Relaxed structures from a DFT study of Rh on W's site at the 1/2⟨111⟩ 71° mixed dislocation in W (Im-3m)

They can include metastable forms and reference structures, such as a clean host or a free molecule. Learned potentials proposed many of the starting structures, and made any amorphous part.

The defect in the dipole's cell (RhW608), relaxed in PBEsol with the first 420 atoms held:
609
Lattice="37.532 0 -0.4553 1.2473 31.2353 0.4388 0 0 8.1959" pbc="T T T"
W 36.922 8.81 -0.157
W 33.022 10.916 -0.154
W 36.726 13.341 -0.213
W 33.29 2.059 -0.055
W 29.279 4.149 -0.1
W 21.42 4.219 -0.142
W 37.208 4.397 -0.07
W 25.363 6.362 -0.116
W 33.159 6.452 -0.11
W 17.566 6.561 -0.118
W 29.231 8.595 -0.12
W 21.526 8.669 -0.101
W 25.385 10.83 -0.106
W 17.797 11.057 -0.054
W 29.192 13.066 -0.135
W 21.614 13.177 -0.065
W 37.399 0.061 0.01
W 13.908 8.953 -0.039
W 6.756 9.249 0.12
W 10.371 11.446 0.058
W 6.653 13.708 0.131
W 2.994 11.273 0.212
W 3.523 6.744 0.343
W 3.838 2.419 0.469
W 7.911 0.322 0.568
W 7.907 4.784 0.565
W 15.943 0.062 0.672
W 11.978 2.424 0.666
W 35.546 11.012 0.735
W 35.432 15.554 0.689
W 24.043 4.155 0.781
W 31.907 4.207 0.823
W 16.131 4.413 0.751
W 27.957 6.356 0.797
W 20.171 6.474 0.792
W 35.771 6.537 0.798
W 12.288 6.76 0.789
W 24.091 8.611 0.802
W 31.803 8.641 0.783
W 16.423 8.842 0.838
W 27.934 10.818 0.79
W 20.313 10.959 0.836
W 24.13 13.098 0.822
W 31.718 13.124 0.751
W 35.968 2.169 0.872
W 12.826 11.303 0.92
W 16.62 13.393 0.892
W 16.709 17.959 0.935
W 9.076 9.259 1.008
W 9.16 13.718 0.997
W 12.926 15.843 0.955
W 9.161 18.182 1.005
W 5.337 20.39 1.029
W 12.977 20.359 0.983
W 1.452 22.523 1.033
W 9.16 22.655 1.008
W 13.052 24.835 1.013
W 5.264 24.85 1.003
W 1.271 26.945 0.972
W 9.16 27.111 1.008
W 5.193 29.272 0.968
W 13.122 29.267 1.047
W 5.451 11.428 1.072
W 1.678 13.475 1.123
W 5.385 15.907 1.051
W 1.591 18.018 1.079
W 1.912 8.925 1.174
W 2.36 4.516 1.311
W 6.277 6.861 1.318
W 2.561 0.18 1.399
W 6.558 2.53 1.437
W 37.383 29.07 1.386
W 10.575 0.283 1.526
W 37.806 20.226 1.523
W 37.581 24.701 1.46
W 14.682 2.297 1.61
W 10.719 4.663 1.593
W 34.229 13.221 1.635
W 37.92 15.684 1.569
W 26.66 4.128 1.707
W 18.784 4.309 1.671
W 34.549 4.293 1.742
W 22.768 6.404 1.702
W 30.556 6.389 1.712
W 14.949 6.658 1.708
W 26.66 8.584 1.707
W 18.968 8.748 1.732
W 34.368 8.715 1.682
W 30.483 10.849 1.685
W 22.843 10.88 1.731
W 26.659 13.057 1.709
W 11.452 9.096 1.848
W 15.3 11.17 1.795
W 19.111 13.28 1.779
W 15.421 15.735 1.838
W 7.911 11.514 1.931
W 11.654 13.638 1.864
W 7.902 15.95 1.929
W 11.69 18.141 1.892
W 15.507 20.279 1.878
W 7.886 20.421 1.924
W 4.017 22.598 1.932
W 11.729 22.629 1.912
W 7.863 24.883 1.917
W 3.912 27.032 1.891
W 11.777 27.084 1.933
W 7.839 29.327 1.903
W 4.376 9.074 2.019
W 4.16 13.613 1.998
W 4.102 18.114 1.963
W 15.78 29.173 1.978
W 0.517 11.131 2.072
W 0.861 6.637 2.158
W 35.952 31.177 2.249
W 5.245 0.282 2.342
W 1.129 2.289 2.257
W 5.096 4.655 2.27
W 9.261 2.533 2.429
W 13.256 0.18 2.469
W 17.369 2.176 2.541
W 9.531 6.867 2.54
W 36.726 13.341 2.519
W 32.94 15.429 2.542
W 36.627 17.897 2.471
W 29.279 4.149 2.632
W 21.42 4.219 2.59
W 13.451 4.529 2.555
W 25.363 6.362 2.616
W 33.159 6.452 2.622
W 17.566 6.561 2.614
W 29.231 8.595 2.612
W 21.526 8.669 2.631
W 36.922 8.81 2.575
W 25.385 10.83 2.626
W 33.022 10.916 2.578
W 29.192 13.066 2.597
W 37.399 0.061 2.742
W 33.29 2.059 2.677
W 37.208 4.397 2.662
W 13.908 8.953 2.693
W 17.797 11.057 2.678
W 21.614 13.177 2.667
W 14.137 13.515 2.74
W 17.91 15.619 2.723
W 10.371 11.446 2.79
W 10.42 15.925 2.807
W 14.206 18.062 2.78
W 6.628 18.173 2.849
W 10.435 20.409 2.82
W 6.588 22.644 2.835
W 14.294 22.57 2.815
W 2.66 24.786 2.824
W 10.456 24.877 2.831
W 6.541 27.09 2.815
W 2.529 29.18 2.769
W 10.478 29.326 2.844
W 6.756 9.249 2.852
W 2.994 11.273 2.944
W 6.653 13.708 2.863
W 2.88 15.809 2.904
W 2.798 20.323 2.869
W 14.401 27.02 2.856
W 3.523 6.744 3.075
W 3.838 2.419 3.201
W 7.911 0.322 3.3
W 7.907 4.784 3.297
W 15.943 0.062 3.404
W 11.978 2.424 3.398
W 35.432 15.554 3.421
W 24.043 4.155 3.513
W 16.131 4.413 3.483
W 27.957 6.356 3.529
W 20.171 6.474 3.524
W 35.771 6.537 3.53
W 12.288 6.76 3.521
W 24.091 8.611 3.534
W 31.803 8.641 3.515
W 27.934 10.818 3.522
W 35.546 11.012 3.467
W 31.718 13.124 3.483
W 35.968 2.169 3.604
W 31.907 4.207 3.555
W 16.423 8.842 3.57
W 20.313 10.959 3.568
W 24.13 13.098 3.554
W 16.62 13.393 3.624
W 9.076 9.259 3.741
W 12.826 11.303 3.652
W 9.16 13.718 3.729
W 12.926 15.843 3.687
W 16.709 17.959 3.667
W 9.161 18.182 3.737
W 12.977 20.359 3.715
W 9.16 22.655 3.74
W 13.052 24.835 3.745
W 5.264 24.85 3.735
W 1.271 26.945 3.704
W 9.16 27.111 3.74
W 5.193 29.272 3.7
W 5.451 11.428 3.804
W 5.385 15.907 3.783
W 1.591 18.018 3.811
W 5.337 20.39 3.761
W 1.452 22.523 3.765
W 13.122 29.267 3.779
W 1.912 8.925 3.906
W 1.678 13.475 3.855
W 2.36 4.516 4.043
W 6.277 6.861 4.05
W 2.561 0.18 4.131
W 37.383 29.07 4.118
W 6.558 2.53 4.169
W 37.581 24.701 4.192
W 10.576 0.283 4.258
W 14.682 2.297 4.342
W 10.719 4.663 4.325
W 37.92 15.684 4.301
W 37.806 20.226 4.255
W 26.66 4.128 4.439
W 18.784 4.309 4.403
W 22.768 6.404 4.434
W 30.556 6.389 4.444
W 14.949 6.658 4.44
W 26.66 8.584 4.439
W 34.368 8.715 4.414
W 30.483 10.849 4.417
W 26.659 13.057 4.441
W 34.229 13.221 4.367
W 34.549 4.293 4.474
W 18.968 8.748 4.464
W 22.843 10.88 4.463
W 15.3 11.17 4.526
W 19.111 13.28 4.511
W 11.452 9.096 4.58
W 11.655 13.638 4.596
W 15.421 15.735 4.57
W 11.69 18.141 4.624
W 15.507 20.279 4.61
W 11.729 22.629 4.644
W 7.863 24.883 4.649
W 3.912 27.032 4.623
W 7.839 29.327 4.635
W 7.911 11.514 4.663
W 4.16 13.613 4.73
W 7.902 15.95 4.661
W 4.102 18.114 4.695
W 7.886 20.421 4.656
W 4.017 22.598 4.664
W 11.777 27.084 4.665
W 15.78 29.173 4.71
W 4.376 9.074 4.751
W 0.517 11.131 4.804
W 0.861 6.637 4.89
W 1.129 2.289 4.989
W 5.096 4.655 5.002
W 35.952 31.177 4.981
W 5.245 0.282 5.074
W 13.256 0.18 5.201
W 9.261 2.533 5.161
W 36.627 17.897 5.203
W 17.369 2.176 5.273
W 21.42 4.219 5.322
W 13.451 4.529 5.287
W 25.363 6.362 5.348
W 17.566 6.561 5.346
W 9.53 6.866 5.272
W 29.231 8.595 5.344
W 36.922 8.81 5.307
W 33.022 10.916 5.31
W 29.192 13.066 5.329
W 36.726 13.341 5.251
W 32.94 15.429 5.274
W 33.29 2.059 5.409
W 29.279 4.149 5.364
W 37.207 4.397 5.394
W 33.159 6.452 5.354
W 21.526 8.669 5.363
W 13.908 8.953 5.425
W 25.385 10.83 5.358
W 17.797 11.057 5.41
W 21.614 13.177 5.399
W 37.399 0.061 5.474
W 10.371 11.446 5.522
W 14.137 13.515 5.472
W 17.91 15.619 5.455
W 10.42 15.925 5.539
W 14.206 18.062 5.511
W 14.294 22.57 5.547
W 6.541 27.09 5.547
W 2.529 29.18 5.501
W 6.756 9.249 5.584
W 6.653 13.708 5.595
W 2.88 15.809 5.636
W 6.628 18.173 5.581
W 2.798 20.323 5.601
W 10.435 20.409 5.552
W 6.588 22.644 5.567
W 2.66 24.786 5.556
W 10.456 24.877 5.563
W 14.401 27.02 5.588
W 10.478 29.326 5.576
W 2.994 11.273 5.676
W 3.523 6.744 5.807
W 3.838 2.419 5.933
W 7.911 0.322 6.032
W 7.907 4.784 6.029
W 15.943 0.062 6.136
W 11.978 2.424 6.13
W 24.043 4.155 6.245
W 16.131 4.413 6.215
W 31.803 8.641 6.246
W 35.546 11.012 6.199
W 31.718 13.124 6.215
W 35.432 15.554 6.153
W 35.968 2.169 6.336
W 31.907 4.207 6.287
W 27.957 6.356 6.261
W 20.171 6.474 6.256
W 35.771 6.537 6.262
W 12.288 6.76 6.253
W 24.091 8.611 6.266
W 16.423 8.842 6.302
W 27.934 10.818 6.254
W 20.313 10.959 6.3
W 24.13 13.098 6.286
W 12.826 11.303 6.384
W 16.62 13.393 6.356
W 12.926 15.843 6.419
W 16.709 17.959 6.399
W 12.977 20.359 6.447
W 1.271 26.945 6.436
W 5.193 29.272 6.432
W 9.076 9.26 6.472
W 5.451 11.428 6.536
W 9.16 13.718 6.46
W 5.385 15.907 6.515
W 1.591 18.018 6.543
W 9.161 18.182 6.469
W 5.337 20.39 6.493
W 1.452 22.523 6.497
W 9.16 22.655 6.472
W 13.052 24.835 6.477
W 5.264 24.85 6.467
W 9.16 27.111 6.472
W 13.122 29.267 6.511
W 1.912 8.925 6.638
W 1.678 13.475 6.587
W 2.36 4.516 6.775
W 6.277 6.861 6.782
W 2.561 0.18 6.863
W 6.558 2.53 6.901
W 37.581 24.701 6.924
W 37.383 29.07 6.85
W 10.575 0.283 6.99
W 37.92 15.684 7.033
W 37.806 20.226 6.987
W 14.682 2.297 7.074
W 18.784 4.309 7.135
W 10.719 4.663 7.057
W 34.368 8.715 7.146
W 30.483 10.849 7.149
W 34.229 13.221 7.099
W 26.66 4.128 7.171
W 34.549 4.293 7.206
W 22.768 6.404 7.166
W 30.556 6.389 7.176
W 14.949 6.658 7.172
W 26.66 8.584 7.171
W 18.968 8.748 7.196
W 22.843 10.88 7.195
W 26.659 13.057 7.173
W 19.111 13.28 7.243
W 11.452 9.096 7.312
W 15.3 11.17 7.259
W 11.654 13.638 7.328
W 15.421 15.735 7.302
W 15.507 20.279 7.342
W 7.911 11.514 7.395
W 7.902 15.95 7.393
W 4.102 18.114 7.427
W 11.69 18.141 7.356
W 7.886 20.421 7.388
W 4.017 22.598 7.396
W 11.729 22.629 7.376
W 7.863 24.883 7.381
W 3.912 27.032 7.355
W 11.777 27.084 7.397
W 15.78 29.173 7.442
W 7.839 29.327 7.367
W 4.376 9.074 7.483
W 0.517 11.131 7.536
W 4.16 13.613 7.462
W 0.861 6.637 7.622
W 1.129 2.289 7.721
W 5.096 4.655 7.734
W 35.952 31.177 7.713
W 5.245 0.282 7.806
W 13.256 0.18 7.933
W 9.261 2.532 7.893
W 36.627 17.897 7.935
W 17.369 2.176 8.005
W 13.451 4.529 8.019
W 9.531 6.866 8.004
W 32.94 15.429 8.006
W 14.137 13.515 8.204
W 17.91 15.619 8.187
W 14.206 18.062 8.244
W 2.529 29.18 8.234
W 10.42 15.925 8.271
W 6.628 18.173 8.313
W 2.798 20.323 8.333
W 10.435 20.409 8.284
W 6.588 22.644 8.299
W 14.294 22.57 8.279
W 2.66 24.786 8.288
W 10.456 24.877 8.295
W 14.401 27.02 8.32
W 6.541 27.09 8.279
W 10.478 29.326 8.308
W 2.88 15.809 8.368
W 25.341 1.909 -0.128
W 22.38 26.692 0.162
W 22.573 31.047 0.248
Rh 27.08 24.282 0.302
W 26.569 28.681 0.291
W 30.747 26.591 0.449
W 30.578 30.962 0.374
W 34.696 28.953 0.458
W 35.301 20.107 0.641
W 34.969 24.601 0.556
W 20.044 2.06 0.736
W 31.657 17.632 0.716
W 31.428 22.175 0.685
W 27.979 1.911 0.812
W 27.919 15.293 0.784
W 24.165 17.599 0.846
W 27.895 19.747 0.781
W 20.399 15.501 0.875
W 20.514 20.063 0.918
W 24.351 22.15 0.858
W 16.849 22.491 0.981
W 20.861 24.574 1.011
W 17.038 26.931 1.043
W 25.144 26.489 1.12
W 21.149 28.932 1.106
W 25.25 30.94 1.191
W 29.274 28.71 1.282
W 33.262 31.063 1.316
W 29.634 24.37 1.433
W 33.474 26.729 1.406
W 33.906 22.313 1.536
W 34.139 17.765 1.59
W 30.358 19.828 1.637
W 22.701 1.965 1.667
W 30.627 1.969 1.748
W 30.434 15.336 1.662
W 26.659 17.527 1.714
W 26.721 21.998 1.709
W 22.895 15.394 1.758
W 19.198 17.843 1.82
W 22.988 19.936 1.789
W 19.388 22.393 1.874
W 23.497 24.46 1.928
W 15.649 24.766 1.923
W 19.691 26.824 1.965
W 23.862 28.785 2.048
W 19.883 31.173 2.044
W 27.91 30.909 2.149
W 27.952 26.448 2.161
W 31.991 28.827 2.249
W 36.149 26.842 2.33
W 36.43 22.426 2.415
W 32.337 24.496 2.38
W 32.819 19.971 2.499
W 25.341 1.909 2.604
W 25.402 15.316 2.637
W 29.163 17.54 2.58
W 29.048 22.003 2.604
W 21.681 17.718 2.702
W 25.439 19.791 2.654
W 18.019 20.18 2.767
W 21.893 22.274 2.755
W 18.25 24.678 2.832
W 26.209 24.36 2.89
W 22.375 26.695 2.897
W 18.456 29.061 2.906
W 26.572 28.686 3.019
W 22.574 31.045 2.978
W 30.578 30.961 3.105
W 30.749 26.591 3.183
W 34.697 28.954 3.19
W 34.966 24.601 3.289
W 31.655 17.634 3.447
W 35.301 20.107 3.373
W 31.437 22.175 3.419
W 27.979 1.911 3.543
W 20.045 2.06 3.469
W 27.918 15.293 3.516
W 27.897 19.739 3.513
W 20.399 15.501 3.607
W 24.163 17.6 3.577
W 20.512 20.062 3.648
W 24.347 22.135 3.586
W 16.849 22.491 3.714
W 20.866 24.576 3.742
W 17.038 26.931 3.776
W 21.147 28.935 3.839
W 25.104 26.552 3.865
W 25.248 30.946 3.921
W 29.269 28.705 4.011
W 33.262 31.063 4.048
W 33.474 26.73 4.14
W 29.592 24.38 4.153
W 34.139 17.765 4.323
W 33.906 22.313 4.27
W 22.702 1.965 4.399
W 30.434 15.336 4.395
W 26.661 17.527 4.447
W 30.359 19.824 4.372
W 26.72 21.998 4.432
W 30.627 1.969 4.479
W 22.894 15.394 4.489
W 22.982 19.923 4.521
W 19.198 17.843 4.553
W 19.384 22.395 4.606
W 23.521 24.466 4.67
W 15.649 24.766 4.655
W 19.692 26.822 4.698
W 23.856 28.791 4.787
W 19.883 31.172 4.775
W 27.919 26.442 4.879
W 27.912 30.911 4.881
W 31.992 28.83 4.979
W 36.43 22.427 5.147
W 32.316 24.497 5.108
W 36.149 26.842 5.062
W 32.821 19.97 5.231
W 25.342 1.908 5.336
W 29.161 17.541 5.313
W 29.045 22.007 5.33
W 25.401 15.316 5.37
W 21.681 17.717 5.435
W 25.44 19.797 5.383
W 18.019 20.18 5.499
W 21.89 22.272 5.478
W 18.25 24.678 5.565
W 22.378 26.699 5.63
W 18.456 29.061 5.639
W 26.3 24.356 5.68
W 26.562 28.701 5.747
W 22.573 31.047 5.712
W 30.58 30.963 5.836
W 30.751 26.598 5.912
W 34.697 28.954 5.922
W 34.967 24.602 6.02
W 35.301 20.107 6.105
W 20.044 2.061 6.201
W 27.919 15.293 6.248
W 31.656 17.633 6.179
W 31.43 22.176 6.158
W 27.98 1.912 6.275
W 20.399 15.501 6.339
W 24.165 17.599 6.31
W 27.899 19.749 6.252
W 24.324 22.117 6.312
W 20.51 20.061 6.381
W 16.848 22.491 6.446
W 20.874 24.576 6.475
W 17.037 26.931 6.508
W 25.128 26.527 6.618
W 21.148 28.933 6.571
W 29.277 28.72 6.739
W 25.249 30.944 6.656
W 33.263 31.063 6.78
W 29.587 24.399 6.87
W 33.472 26.727 6.87
W 33.906 22.314 7.002
W 22.701 1.965 7.132
W 30.434 15.337 7.126
W 34.139 17.765 7.054
W 30.362 19.822 7.103
W 30.626 1.968 7.212
W 22.894 15.393 7.221
W 26.658 17.531 7.179
W 26.672 22.033 7.164
W 19.198 17.842 7.285
W 22.981 19.92 7.253
W 19.389 22.393 7.339
W 23.531 24.456 7.391
W 15.649 24.766 7.387
W 19.695 26.823 7.429
W 23.859 28.79 7.519
W 19.883 31.173 7.508
W 27.969 26.522 7.585
W 27.91 30.913 7.615
W 31.993 28.829 7.711
W 32.32 24.496 7.841
W 36.149 26.843 7.794
W 36.43 22.427 7.879
W 29.163 17.542 8.044
W 32.819 19.972 7.964
W 25.402 15.316 8.101
W 25.439 19.804 8.113
W 29.024 22.021 8.056
W 21.681 17.718 8.169
W 18.02 20.18 8.232
W 21.897 22.273 8.215
W 18.252 24.678 8.294
W 18.456 29.061 8.371
